Calculated properties

Crystal, Space group, System, Functional, Remark, Result
COH(ads) → OH(ads) + C(ads) on Mo(111), -, -, rev-vdW-DF2, this method missed its lab check, activation barrier relative to the adsorbed reactant 0.34 eV
gas-phase abstraction Ti(N(CH3)2)4 + CH3 → Ti(CH3NCH2)(N(CH3)2)3 + CH4, -, -, ωB97X-D3(BJ), -, first reactant's reacting C–H bond length 1.11 angstrom; Mayer bond order of the first reactant's reacting carbon–hydrogen bond 0.94; Ti Hirshfeld charge (first reactant) 0.51 e; first-reactant Hirshfeld net charge on the reacting C -0.06 e
"In-Ga-Zn oxide (amorphous, 1:2:1 metal atomic ratio)", -, "Ga atom (bonded to 4 O; 3.94 Å from the defect) at an O vacancy (charge +2; the missing O was bonded to 2 In and 1 Ga; nearest metals Ga at 2.0 Å, In at 2.0 Å, In at 2.9 Å, In at 3.4 Å and Ga at 3.5 Å)", HSE06 on r2SCAN geometries, such values missed their lab check; a learned potential made the glass; includes a lasting rearrangement of the glass, NQCC C_Q for Ga-71 7.0 MHz
coherent epitaxial Au film on Pt(110), -, -, r2SCAN+rVV10, this method missed its lab check on wetting; the slab's magnetism may be an artefact, "ΔE per atom for adding monolayer 1 from unstrained bulk metal (< 0 for wetting) -0.49 eV; formation energy per atom of monolayer 2 relative to the unstrained bulk metal -0.06 eV; change in surface energy on adding the first monolayer, relative to the bulk metal -0.71 J/m^2; −E_ads per atom for the first monolayer, relative to free atoms (positive = bound) 4.30 eV"
"disordered RuO2 layer on Ru(0001), with 3.8 OH per nm² (a model of ruthenium's native oxide)", -, "reaction OH* + H2 → H* + H2O, lateral cell area: 1.57 nm²", r2SCAN+rVV10, this method missed its lab check on barriers; one patch of a glass that a learned potential made, activation barrier relative to the adsorbed state 0.54 eV; ΔE_TS (vs. separated reactants) 0.27 eV
low-density a-InGaZnO4 (ρ = 4.75 g/cm³), -, "O atom (of a hydroxyl; neighbours Ga at 1.93 Å (which has 4 O), Zn at 2.18 Å (4 O); H at 0.975 Å; 0.98 Å from the defect) at interstitial H (charge +1; as a hydroxyl; nearest metals Ga at 2.4 Å, Zn at 2.5 Å, Zn at 2.7 Å, Zn at 2.7 Å and Zn at 3.2 Å)", HSE06 ΔSCF on r2SCAN geometries, "a learned potential made the glass; without the cell's charged background, about 0.2 eV higher per unit of positive charge", O 1s core-level shift (CLS) from the mean O binding energy in the pristine film 1.72 eV
H_i in a-In2O3, -, "180-atom supercell, sample 7", HISS + transition-state theory with r2SCAN prefactors, "a learned potential made the glass; the activation energy is too high, to judge by measurements", "E_a of defect diffusion in charge state +1, 100–400 °C 1.22 eV; log10 of the diffusion pre-exponential factor D_0 in cm²/s, charge state +1, 100 to 400 °C -1.7"
TaBr4 + HBr abstraction channel of the gas-phase H + TaBr5 reaction, -, -, ωB97M-V//ωB97X-D3(BJ), this method missed its lab check on transition metals' reaction enthalpies; strong spin-orbit coupling is left out, ΔH_r(T = 298 K) -108.7 kJ mol⁻¹; Gibbs free energy of the products relative to the reactants at 100 °C and 1 bar -129.1 kJ mol⁻¹; Gibbs free energy of the products relative to the reactants at 200 °C and 1 bar -134.0 kJ mol⁻¹; Gibbs free energy of the products relative to the reactants at 300 °C and 1 bar -138.6 kJ mol⁻¹; Gibbs free energy of the products relative to the reactants at 400 °C and 1 bar -142.8 kJ mol⁻¹
"Si(111) with one Si-H bond per outermost atom, of which 5.2 per nm² are converted to Si-Cl", -, "recoil ejection of SiCl from the surface, whole SiCl group kicked along the outward surface normal, 3 Si–Si bonds to the surface, group's Si atom 2.07 Å below the topmost atom, 1.15 nm² cell, 0 K", r²SCAN, this method missed its lab check on differences between elements' cohesive energies, "unrelaxed binding energy of SiCl (cost of removal as a neutral unit, all atoms fixed) 6.21 eV"
wurtzite GaN with La on 16.7% of the cation sites, -, "(0001) film at -2% biaxial strain, one quasi-random Ga40La8N48 cell, single domain", GGA-PBEsol, not checked against measurements, elastic constant C11 265 GPa; elastic constant C12 142 GPa; elastic constant C13 110 GPa; elastic constant C33 291 GPa; elastic constant C44 57 GPa
Cu, Fm-3m, "Ti_Cu + O_i defect complex, periodic simulation cell of 108 sites", PBEsol on rescaled r2SCAN geometries, not checked against measurements, maximum binding energy among the configurations examined (attraction positive) 1.311 eV
Pca2_1 ZrO2 (111) slab in vacuum (5 cation layers), -, "polarization axis c, -1.5% applied biaxial strain, 1 OH⁻ bound to the positively poled surface and as many H⁺ to the negatively poled one per 44 Å² cell", r2SCAN+rVV10, not checked against measurements, "avg. cation Bader charge, cation layer no. 1 from positive polar face 2.65 e; avg. cation Bader charge, cation layer no. 2 from positive polar face 2.68 e; avg. cation Bader charge, cation layer no. 3 from positive polar face 2.68 e; avg. cation Bader charge, cation layer no. 4 from positive polar face 2.68 e; avg. cation Bader charge, cation layer no. 5 from positive polar face 2.65 e"